* triclinic VCrAgO4 [P-1]: r²SCAN+U magnetic moment per atom 0.00 μB per atom
* rhombohedral InPb2SbTe4 [R-3m]: r²SCAN+rVV10 magnetic moment per atom 0.00 μB per atom
* Mg3Hf5B8 [P-6m2]: r2SCAN magnetic moment per atom 0.00 μB per atom
* cubic Sn [Pm-3m]: r²SCAN+rVV10 magnetic moment per atom 0.00 μB per atom
* Sr3Ta3Ni4 [Cmcm]: r2SCAN (remark: the magnetic order is undecided) magnetic moment per atom 0.01 μB per atom
* tetragonal In2PdSe4 [I4/mmm]: r²SCAN+rVV10 magnetic moment per atom 0.00 μB per atom
* monoclinic MoSbP [C2/m]: r²SCAN+rVV10 magnetic moment per atom 0.00 μB per atom
* rhombohedral AgMgAc3As4 [R3m]: r²SCAN+rVV10 magnetic moment per atom 0.00 μB per atom
* tetragonal FeScC2 [P4/nmm]: r2SCAN magnetic moment per atom 0.00 μB per atom
* orthorhombic MgSi2O5 [Pmmn]: HSE06 magnetic moment per atom 0.00 μB per atom
* hexagonal SnZr2MgO6 [P63/mcm]: r²SCAN+rVV10 magnetic moment per atom 0.00 μB per atom
* Ni2AlZr2N5 [C2/m]: r2SCAN magnetic moment per atom 0.00 μB per atom
* monoclinic Cu5YS4 [P2/c]: r²SCAN+rVV10 magnetic moment per atom 0.00 μB per atom
* monoclinic MoZn3O6 [P2]: r2SCAN magnetic moment per atom 0.00 μB per atom
* tetragonal CuRu2Mo [P4/mmm]: r2SCAN magnetic moment per atom 0.20 μB per atom
* ZnInHfN3 [R3m]: r2SCAN magnetic moment per atom 0.00 μB per atom
* triclinic AgNaXeO2 [P-1]: r2SCAN magnetic moment per atom 0.00 μB per atom
* orthorhombic CoZr3 [Cmcm]: r2SCAN magnetic moment per atom 0.00 μB per atom
* monoclinic Bi2Pb2Pd5CoSe4 [C2]: PBEsol (remark: the magnetic order is undecided) magnetic moment per atom 0.00 μB per atom
* hexagonal Sr4ON2 [P63/mmc]: r2SCAN magnetic moment per atom 0.00 μB per atom
* Ca4HfAs4 [R3]: r2SCAN magnetic moment per atom 0.00 μB per atom
* rhombohedral Sn4Ca [R-3m]: r2SCAN magnetic moment per atom 0.00 μB per atom
* monoclinic Au3YP2 [C2/c]: r²SCAN+rVV10 magnetic moment per atom 0.00 μB per atom
* cubic Be4VTi [F-43m]: r2SCAN magnetic moment per atom 0.46 μB per atom